Calculated properties

When the (100) face of Nb2HfN (P4/nmm) (slab thickness = 4.9 Å) is calculated with PBEsol, the work function is 3.6 eV.

We ran PBEsol on lead-site beryllium (Be_{Pb}) in clausthalite (lead selenide) (site fraction 1/16) (remark: doubtful: a label or description may not fit the structure that was computed) and found that its mean distance from the doped site to its 6 nearest neighbours is 2.789 Å.

We ran HISS on zinc-site cobalt (Co_{Zn}) in zinc metagermanate ilmenite (25% Co substitution) and found that its theoretical widest gap near the Fermi level is 5.273 eV, its theoretical gap between filled and empty levels is 5.273 eV, its net spin moment of the cell is 3 μB and its largest spin moment on one atom is 2.692 μB.

When copper-site indium (In_{Cu}) in β-CuCNS (R3m) (site fraction 1/8) is calculated with AM05 (remark: doubtful: it includes the strain energy of another functional's geometry), the substitution energy is 0.7 eV.

We ran WC on oxygen-site fluorine (F_{O}) (site 2 of 2) in nine-layer rhombohedral barium ruthenate (site fraction 1/18) and found that its density of states within about 0.4 eV of the Fermi level is 0.562 states/eV per atom.

We ran PBEsol on a neutral hydrogen vacancy (V_{H}) (site 3 of 3) in CaKRbH4 (I4mm) (35-atom host supercell) and found that its net spin moment of the cell is 1 μB and its largest spin moment on one atom is 0.053 μB.

We ran PBEsol on the (010) face of Ag5Te2Se (C2/c) (slab thickness = 13.4 Å) and found that its work function is 5.1 eV.

We ran HSEsol on the (010) surface of CuHgSI (Pna21) (8.3 Å film) and found that its theoretical band gap is 2.1 eV.

We ran HSE06 on HgCd3SeS3 (Amm2) and found that its theoretical band gap is 1.3 eV.

We ran LDA on a (001) film of GaBr2 (about 10 Å thick, with I for the outermost Br) and found that its theoretical smallest direct gap is 2.640 eV.

When a neutral iridium-on-aluminum antisite defect (Ir_{Al}) in AlIrV6 (Pm-3) (32 atoms per supercell, pure elements as reference) is calculated with MACE-MPA-0 (machine-learned potential), the defect formation energy is -1.3 eV.

When CoPt4Cu5 (P-1) is calculated with PBEsol+DMFT, the largest lasting moment of a d shell in the paramagnet is 1.728 μB and the largest instantaneous moment of a d shell is 1.935 μB.

When Al2Cu3Zn3Ca4 (Pm) is calculated with PBEsol, the transverse speed of sound in a polycrystal is 2.823 km/s and the elastic Debye temperature is 353.6 K.

When Ge substituting for Ga in SrGaSi (P-6m2) (1 in 8) is calculated with r²SCAN, the substitution energy is 0.5 eV.

We ran LDA (VWN) on calcium-site yttrium (Y_{Ca}) in davemaoite (calcium metasilicate) (Pm-3m) (25% Y substitution) and found that its theoretical gap between filled and empty levels is 0.000 eV.

When InK2CsBr4 (I4/mmm) is calculated with r²SCAN, the volume is 40 Å³/atom.

When a (10-10) film of YbZnPb (about 8 Å thick) is calculated with HSE12, the theoretical band gap is 0.0 eV.

When the (001) face of Al5Fe (Pmma) (slab thickness = 20.8 Å) is calculated with MACE-MPA-0 (machine-learned potential), the surface energy is 1.1 J/m2.

We ran r²SCAN on HgAg2Pd4 (Immm) and found that its mean distance from Hg to its 12 nearest neighbours is 2.871 Å.

When Sn4AuPt2 (R-3m) is calculated with optB88-vdW, the density of states within about 0.4 eV of the Fermi level is 0.344 states/eV per atom.

We ran r²SCAN on SnGaMg2Sr2 (Pmc21) and found that its volume is 28 Å³/atom.

We ran PBEsol on Ti6HfCN6 (R3m) and found that its bulk modulus is 289 GPa.

We ran MACE-MPA-0 (machine-learned potential) on Zn2AgSc4Mg (R-3m) and found that its energy of formation is -0.3 eV/atom.

When a neutral zirconium-on-iridium antisite defect (Zr_{Ir}) (4-fold site) in PtIr3Zr2Si4 (P-4m2) (40 atoms per supercell, pure elements as reference) is calculated with PET-OMat-S (machine-learned potential), the defect formation energy is 1.5 eV.

When the (100) face of GaInNSb (Pmn21) (slab thickness = 11.5 Å) is calculated with MACE-MPA-0 (machine-learned potential), the surface energy is 0.2 J/m2.

We ran HSE06 on neutral boron in an interstitial position (B_{i}) in Pd2Nb3 (I4/mmm) (25-atom host supercell) and found that its density of states within about 0.4 eV of the Fermi level is 0.557 states/eV per atom.

When titanium-site niobium (Nb_{Ti}) in CoTiAs (Pnma) (site fraction 1/8) is calculated with PBEsol, the density of states within about 0.4 eV of the Fermi level is 0.614 states/eV per atom.

When the (100) face of Ga3ZnCa (I-4m2) (slab thickness = 4.2 Å) is calculated with HSE06, the work function is 3.7 eV.

We ran r²SCAN on tin-site aluminum (Al_{Sn}) in SnLa2SrO6 (P21/c) (site fraction 1/4) and found that its substitution energy is -1.3 eV.

We ran PBEsol on silicon-site sodium (Na_{Si}) (site 2 of 2) in Pd2Si (palladium silicide) (P31m) (site fraction 1/9) and found that its substitution energy is 2.3 eV.

We ran rMS-RPBEl on the (10-10) face of In3Rh2Sc3 (P-62m) (slab thickness = 12.8 Å) (remark: doubtful) and found that its density of states within about 0.2 eV of the Fermi level is 0.619 states/eV per atom.

When the (010) face of Al2Cu4Ni (Cm) (slab thickness = 7.1 Å) is calculated with r²SCAN, the surface energy is 1.8 J/m2.